Calculated properties

[DFT-LDA] HfSb2 (space group Pnma) (remark: doubtful: it includes the strain energy of another functional's geometry): ΔHf = -0.43 eV per atom
[DFT-LDA] Al2BAs3 (space group Imm2), +2.25% shear strain between [001] and [100]: strain-induced change in total energy = 2.029 meV atom⁻¹, τ_shear = 1.514 GPa
[r2SCAN+D3(BJ)] SnZrSe2Te2 (space group Cm), -3.6% (100) biaxial strain: calculated Eg = 0.00 eV
[B1WC] CsK2MnSe4 (space group I-42m), magnetic ordering: UUD: maximum site-projected spin moment = 2.428 Bohr magnetons, E − E(FM start) = -7.633 meV per Mn atom
[DFT-LDA] TlLiHgTe2 (space group I-4m2): bulk modulus K = 34 GPa
[DFT-LDA] Nb6PdPt (space group Pm-3) (remark: doubtful): electronic density of states near the Fermi level (within about 0.2 eV) = 1.218 states/eV per atom
[evGW0@r2SCAN] CdZn4SSe4 (space group I-4m2): calculated minimum direct band gap = 2.436 eV
[GGA-PBEsol] YbCuGe (space group P63/mmc) (remark: doubtful): electronic density of states near the Fermi level (within about 0.2 eV) = 0.461 states/eV per atom